When the (2-11) surface of Cs2CdTiMo4O16 (space group P-1) is calculated with r²SCAN, the surface energy is 0.33 J/m2.
We ran r²SCAN on the (010) facet of Al3Si2 (space group Pmma, no. 51) and found that its surface energy is 1.10 J/m2.
We ran r²SCAN on the (110) facet of Ta3Cu (space group Pm-3n, no. 223) and found that its surface energy is 2.60 J/m2.
When the (102) facet of scandium(III) telluride (Sc2Te3) (space group Fddd, no. 70) is calculated with r²SCAN, the surface energy is 0.45 J/m2.
When the (11-20) facet of Zr6RuAl2 (space group P-62m, no. 189) is calculated with r²SCAN, the surface energy is 1.78 J/m2.
We ran r²SCAN on the (20-21) facet of BeTaN2 (space group P6_3mc, no. 186) and found that its surface energy is 1.55 J/m2.
We ran r²SCAN on the (10-10) facet of ordered Mg0.2Zn0.8S (space group P3m1, no. 156) and found that its surface energy is 0.52 J/m2.
We ran r²SCAN on the (011) facet of LuTiTaO6 (space group P2_1/c, no. 14) and found that its surface energy is 1.24 J/m2.
When the (121) facet of orthorhombic perovskite samarium orthoferrite is calculated with r2SCAN+U, the surface energy is 1.32 J/m2.
When the (10-13) facet of WTeSe (space group P6_3mc, no. 186) is calculated with r2SCAN+rVV10 (remark: may be polar), the surface energy is 0.91 J/m2.
When the (-111) facet of Cu3Ta7O19 (space group P-1, no. 2) is calculated with r2SCAN+U, the surface energy is 1.15 J/m2.
We ran r2SCAN+rVV10 on the (170) surface of CuHg2CdGaTe5 (space group C2221) (remark: perhaps lowered by a distortion) and found that its surface energy is 0.39 J/m2.